When the reaction O2* → 2 O* on Rh(111) precovered with 9.9 CO per nm² (1.01 nm² cell) is calculated with harmonic transition-state theory on optB88-vdW//rev-vdW-DF2 (remark: the same calculation in rev-vdW-DF2 missed its lab check on clean surfaces' barriers; any barrier to entering the layer is left out), the log10 γ (reaction probability per gas-phase collision with the surface, no blocking by the layer, 300 °C) is 0.0.
When the surface reaction Mo((CH3)3CN)2(N(CH3)2)2* -> Mo((CH3)3CN)2(N(CH3)2)* + N(CH3)2* on NH/Mo(321) at 9.0 NH per nm² (cell cross-section 1.67 nm^2) is calculated with harmonic transition-state theory on rev-vdW-DF2 (remark: this method missed its lab check on clean surfaces' barriers; the layer rearranges into a higher form than its reference, and a lower one may exist; the search may have missed a lower arrangement of the layer; any barrier to entering the layer is left out; may be too fast, as any rise to the separated fragments isn't counted), the log10 γ (reaction probability per gas-phase collision with the surface, no blocking by the layer, 300 °C) is 0.0.
When the (CH3)3CNH2* → CH3C(CH2)(CH3)NH2* + H* step on the (0001) facet of Ru precovered with 1.3 COD per nm² (1.59 nm² cell, cod: 1,5-cyclooctadiene) is calculated with harmonic transition-state theory on r²SCAN+rVV10//rev-vdW-DF2 (remark: the same calculation in rev-vdW-DF2 missed its lab check on clean surfaces' barriers; any barrier to entering the layer is left out; may be too fast, as any rise to the separated fragments isn't counted), the log10 γ (reaction probability per gas-phase collision with the surface, no blocking by the layer, 300 °C) is 0.0.